crystal; symmetry; functional; result
NiHf6N4; Cmcm; r2SCAN, harmonic; "top of the phonon spectrum by r2SCAN 528 cm⁻¹; lowest phonon among the waves that double the cell (negative if imaginary) by r2SCAN 30 cm⁻¹; ratio of the lowest phonon gap's upper edge to its lower (1 if there is no gap) by r2SCAN 2.01; harmonic heat capacity per volume at 298 K by r2SCAN 2.61 MJ/(m³·K)"
Lu2Ta3N4; P63/mmc; r2SCAN, harmonic; "top of the phonon spectrum by r2SCAN 654 cm⁻¹; lowest phonon among the waves that double the cell (negative if imaginary) by r2SCAN 12 cm⁻¹; ratio of the lowest phonon gap's upper edge to its lower by r2SCAN (1 if there is no gap) 1.76"
V2FeB2; P4/mbm; r2SCAN, harmonic; "top of the phonon spectrum by r2SCAN 793 cm⁻¹; lowest phonon among the waves that double the cell (negative if imaginary) by r2SCAN 161 cm⁻¹; ratio of the lowest phonon gap's upper edge to its lower (1 if there is no gap) by r2SCAN 1.41; harmonic heat capacity per volume at 298 K by r2SCAN 3.2 MJ/(m³·K)"
Fe2Co7Al2B8; I-4m2; r2SCAN, harmonic; "top of the phonon spectrum by r2SCAN 849 cm⁻¹; lowest phonon among the waves that double the cell (negative if imaginary) by r2SCAN 38 cm⁻¹; ratio of the lowest phonon gap's upper edge to its lower (1 if there is no gap) by r2SCAN 1.03; harmonic heat capacity per volume at 298 K by r2SCAN 3.59 MJ/(m³·K)"